{"compound": "bare Ru(0001) versus methylated amorphous SiO2 (a model of SiOCH), with 2.8 Si-CH3 and 1.4 OH per nm²", "system": "initial uptake of tricarbonyl(trimethylenemethane)ruthenium after the inhibitor 1-hexyne (100 Pa; a full layer wherever it stays), under 10 Pa of precursor", "method": "transition-state theory on r²SCAN+rVV10 (no better than guessing on published processes)", "remark": "this method missed its lab check on sticking probabilities; first steps on ideal surfaces, not a film's selectivity; one patch of a glass that a learned potential made; the slab may have a lower form; this approach missed its lab check on selectivity; uptake on Ru(0001) may be too low; uptake on SiOCH may be too low", "log10 of the uptake rate ratio of Ru(0001) to SiOCH at 150 °C": -85.3}